{"compound": "hydroxylated monoclinic HfO2(-111), with 2.3 terminal OH and 2.3 bridging OH per nm², then modified (OH replaced by Br: 0.8 per nm²)", "system": "recoil ejection of Hf from the surface, kick along the outward normal to the Hf atom, which has 6 Hf-O and 1 Hf-Br bonds to the surface and lies 2.12 Å below the highest atom, 1.31 nm² cell at 0 K, one trajectory after a recoil of 22.12 eV, the departing fragment being the kicked atoms with any ligands that hung on them, less any that have broken away", "method": "r²SCAN molecular dynamics", "vertical rise of the escaping fragment at 147.75 fs [Å]": 3.50, "vertical rise of the escaping fragment at 203.33 fs [Å]": 4.01, "vertical rise of the escaping fragment at 245.93 fs [Å]": 4.51}